| Compound | System | Functional | Remark | Result |
|---|---|---|---|---|
| Si_3≡Si• + O near the HfSiO<sub>4</sub>/Si(001) interface | d = 0.6 Å into Si, interface 2: lower Si(001)/HfSiO<sub>4</sub> | HISS | one site in one model; a lower structure may be missing; the passivant also bonds to other atoms; the defect moves or rebonds away from this site; includes a wider rearrangement of the stack; its rebonding leaves an atom further out short of a bond; the same calculation in HSE06 missed its lab check | +1/-1 trap level above the silicon valence band edge 0.16 eV |
| interstitial O near the Si(001)/HfO<sub>2</sub> interface | 0.6 Å into the Si from interface 2, the lower (001) face of Si against HfO2, bonded to 2 Si at charge 0, bonded to 1 Hf + 1 Si at charge -2 | HISS | one site in one model; one charge is only metastable; its rebonding leaves an atom further out short of a bond; its depth differs with its charge; the same calculation in HSE06 missed its lab check | 0/-2 trap level above the silicon valence band edge 1.76 eV |